Computed values

clean Si(001)-2×1, strained by −1.5% in its plane, neutral C atom on Si's site, 2.29 nm² cell by r2SCAN+rVV10 -> mean length of the C atom's bonds to the host (in the top atomic layer) 1.84 Å, mean length of the C atom's bonds to the host (in the second atomic layer) 1.97 Å, mean length of the C atom's bonds to the host (in the third atomic layer (between the dimer rows)) 2.00 Å, mean length of the C atom's bonds to the host (in the third atomic layer (under a dimer row)) 1.95 Å, mean length of the C atom's bonds to the host (in the fourth atomic layer (between the dimer rows)) 2.01 Å, mean length of the C atom's bonds to the host (in the fourth atomic layer (under a dimer row)) 1.96 Å
Cl/Ge(001)-(2×1), neutral C atom on Ge's site, 1.28 nm² cell by r2SCAN+rVV10 -> mean length of the C atom's bonds to the host (in the top atomic layer) 2.07 Å, mean length of the C atom's bonds to the host (in the second atomic layer) 2.07 Å, mean length of the C atom's bonds to the host (in the third atomic layer (between the dimer rows)) 2.11 Å, mean length of the C atom's bonds to the host (in the third atomic layer (under a dimer row)) 2.07 Å, mean length of the C atom's bonds to the host (in the fourth atomic layer (between the dimer rows)) 2.12 Å, mean length of the C atom's bonds to the host (in the fourth atomic layer (under a dimer row)) 2.08 Å